Computed values

monoclinic InGeS3 [#12] (-3% biaxial strain parallel to (001), zero out-of-plane strain) was studied in r2SCAN+D3(BJ), where its mean distance to the nearest neighbour equals 2.293 Å, its shortest distance from S to its first shell of neighbours equals 2.210 Å and its longest distance from S to its first shell of neighbours equals 2.235 Å. monoclinic ThCdK2Te4 [#10] was studied in GGA-PBEsol, where its hole mass (harmonic mean over directions) equals 0.529 m_e, its shear modulus (Hill average) equals 10.72 GPa, its Young's modulus (Hill average) equals 28.45 GPa, its Poisson's ratio (Hill average) equals 0.327 and its longitudinal speed of sound in a polycrystal equals 2.755 km/s.